First-principles data

HSE06@PBE run on LaSiGeTaO8 [#119], under biaxial strain of +0.75% in the (100) plane finished: calculated bandgap = 4.89 eV
r2SCAN meta-GGA run on AgNiCu2 [Cm] finished: N(E) within ~0.2 eV of E_F = 0.489 states/eV per atom, ⟨v_F⟩ = 5.370 10⁵ m/s
DFT-LDA run on PbFe2SnO6 [#123] finished: magnetization M = 0.46 μ_B/atom
MACE-MPA-0 (machine-learned potential) run on Sr2ZrSnO6 [#123] finished: min. optical phonon freq. at Γ (imag. as negative) = -152.4 cm^-1